Calculated properties

Task: estimate the revPBE result for the B31 NiSi(001) surface (11.0 Å slab).
Answer: mean density of states in a window of roughly ±0.2 eV centred on E<sub>F</sub> 0.375 states/eV per atom

Q: What does PBE+D3(BJ) give for ZrSeTe (space group P3m1)?
A: The mean density of states in a window of roughly ±0.2 eV centred on E<sub>F</sub> is 0.259 states/eV per atom and the average v<sub>F</sub> is 4.218 10⁵ m/s.

Task: estimate the PBEsol result for the (001) surface of In (space group Im-3m) (5.6 Å film).
Answer: mean density of states in a window of roughly ±0.2 eV centred on E<sub>F</sub> 0.599 states/eV per atom

Task: estimate the optB88-vdW result for an atomically thin sheet of NbSe<sub>2</sub> (space group P6<sub>3</sub>/mmc) (2-layer slab).
Answer: mean density of states in a window of roughly ±0.2 eV centred on E<sub>F</sub> 0.929 states/eV per atom